{"compound": "hcp elemental gadolinium", "system": "(0001) surface, 8.5 Å film", "method": "RPBE", "remark": "doubtful", "electronic DOS in a window of about ±0.2 eV centered on the Fermi energy [states/eV per atom]": 1.212, "spin polarization near the Fermi level [%]": 45.22}
{"compound": "manganese bismuthide (MnBi)", "space_group": "P6₃/mmc", "system": "(101̄0) surface, 3.7 Å film", "method": "r2SCAN meta-GGA", "electronic DOS in a window of about ±0.2 eV centered on the Fermi energy [states/eV per atom]": 0.422, "maximum site-projected spin moment [μB]": 3.850}
{"compound": "TaW₂Si₆", "space_group": "Fmmm", "system": "(001) surface, 20.7 Å film", "method": "DFT-LDA", "electronic DOS in a window of about ±0.2 eV centered on the Fermi energy [states/eV per atom]": 0.379}
{"compound": "β-iron monoboride", "system": "(001) surface, 8.0 Å film", "method": "BLYP", "electronic DOS in a window of about ±0.2 eV centered on the Fermi energy [states/eV per atom]": 0.633, "spin polarization near the Fermi level [%]": -33.05, "maximum site-projected spin moment [μB]": 2.134}
{"compound": "WMoN₂", "space_group": "P6̄m2", "method": "GGA-PBEsol", "electronic DOS in a window of about ±0.2 eV centered on the Fermi energy [states/eV per atom]": 0.513, "mean Fermi speed [10⁵ m/s]": 6.400}
{"compound": "Fe₃CoPdNi", "space_group": "Amm2", "system": "(010) surface, 5.3 Å film", "method": "DFT-LDA", "electronic DOS in a window of about ±0.2 eV centered on the Fermi energy [states/eV per atom]": 1.085, "spin polarization near the Fermi level [%]": -58.73, "maximum site-projected spin moment [μB]": 2.885}
{"compound": "W", "space_group": "Im-3m", "system": "(111) surface, 3.6 Å film", "method": "WC", "electronic DOS in a window of about ±0.2 eV centered on the Fermi energy [states/eV per atom]": 1.763}
{"compound": "MgNi₄S₆", "space_group": "R3̄", "system": "(0001) surface, 10.7 Å film", "method": "GGA-PBEsol", "electronic DOS in a window of about ±0.2 eV centered on the Fermi energy [states/eV per atom]": 0.760}
{"compound": "2H-gold", "system": "(0001) surface, 17.1 Å film", "method": "DFT-LDA", "electronic DOS in a window of about ±0.2 eV centered on the Fermi energy [states/eV per atom]": 0.270}
{"compound": "RuNiAl₂", "space_group": "P4/mmm", "method": "vdW-DF-cx", "electronic DOS in a window of about ±0.2 eV centered on the Fermi energy [states/eV per atom]": 0.350, "mean Fermi speed [10⁵ m/s]": 5.338}
{"compound": "Ti₂CN", "space_group": "Pmmn", "system": "(100) surface, 9.0 Å film", "method": "DFT-LDA", "electronic DOS in a window of about ±0.2 eV centered on the Fermi energy [states/eV per atom]": 0.435}
{"compound": "rock-salt NbC", "space_group": "Fm-3m", "system": "(001) surface, 6.7 Å film", "method": "GGA-PBE", "electronic DOS in a window of about ±0.2 eV centered on the Fermi energy [states/eV per atom]": 0.392}
{"compound": "HfZrN₂", "space_group": "P6̄m2", "system": "(112̄0) surface, 6.3 Å film", "method": "GGA-PBEsol", "electronic DOS in a window of about ±0.2 eV centered on the Fermi energy [states/eV per atom]": 0.561}
{"compound": "PdNiGeSi", "space_group": "P21/m", "system": "(010) surface, 6.9 Å film", "method": "GGA-PBE", "electronic DOS in a window of about ±0.2 eV centered on the Fermi energy [states/eV per atom]": 0.477}
{"compound": "TiVGe2", "space_group": "Imm2", "system": "(100) surface, 8.0 Å film", "method": "GGA-PBEsol", "electronic DOS in a window of about ±0.2 eV centered on the Fermi energy [states/eV per atom]": 0.826}
{"compound": "Fe₄Ni", "space_group": "Fmmm", "system": "(010) surface, 8.0 Å film", "method": "GGA-PBEsol", "electronic DOS in a window of about ±0.2 eV centered on the Fermi energy [states/eV per atom]": 0.962, "spin polarization near the Fermi level [%]": -54.08, "maximum site-projected spin moment [μB]": 2.857}
{"compound": "La2Sb", "space_group": "I4/mmm", "method": "revPBE", "electronic DOS in a window of about ±0.2 eV centered on the Fermi energy [states/eV per atom]": 1.349}
{"compound": "Hf2TaS5Se", "space_group": "Cm", "method": "r2SCAN meta-GGA", "electronic DOS in a window of about ±0.2 eV centered on the Fermi energy [states/eV per atom]": 0.281}
{"compound": "AlWMo", "space_group": "I4mm", "system": "(100) surface, 8.1 Å film", "method": "r2SCAN meta-GGA", "electronic DOS in a window of about ±0.2 eV centered on the Fermi energy [states/eV per atom]": 0.740}
{"compound": "orthorhombic copper germanium selenide", "system": "(010) surface, 11.9 Å film", "method": "r2SCAN+rVV10", "remark": "doubtful", "electronic DOS in a window of about ±0.2 eV centered on the Fermi energy [states/eV per atom]": 0.125}
{"compound": "Co5Pt", "space_group": "P2/m", "system": "(001) surface, 12.2 Å film", "method": "GGA-PBEsol", "electronic DOS in a window of about ±0.2 eV centered on the Fermi energy [states/eV per atom]": 1.075, "spin polarization near the Fermi level [%]": -68.32, "maximum site-projected spin moment [μB]": 1.932}
{"compound": "TiPdGe", "space_group": "P6̄2m", "system": "(101̄0) surface, 15.1 Å film", "method": "vdW-DF-cx", "electronic DOS in a window of about ±0.2 eV centered on the Fermi energy [states/eV per atom]": 0.719}
{"compound": "Ta₂TiC₃", "space_group": "Immm", "method": "DFT-LDA", "electronic DOS in a window of about ±0.2 eV centered on the Fermi energy [states/eV per atom]": 0.314}
{"compound": "GaTaTe4", "space_group": "P2/m", "system": "sheet, 1 layer", "method": "PBE+D3(BJ)", "electronic DOS in a window of about ±0.2 eV centered on the Fermi energy [states/eV per atom]": 0.386}